We ran HSE06, on the structure from r²SCAN+U on Mg2CoO4 in P4122 and found that its electronic permittivity is 4.54.